* SbTe2 in C2/m, #12: SevenNet-0+D3(BJ) (machine-learned potential) volume 31.2 Å³/atom
* Be4CdS5 in I-4m2, #119: PBEsol0 calculated smallest valence-to-conduction band gap at the same k-point 4.433 eV
* BaMgSi in Pnma, #62: MS-PBEl (remark: doubtful: it includes the strain energy of another functional's geometry) enthalpy of formation -0.35 eV atom⁻¹
* LaTe2 (lanthanum ditelluride) in C2/m, #12, uniaxial strain ∥ [100]: +0.75%: HSE calculated band gap 1.00 eV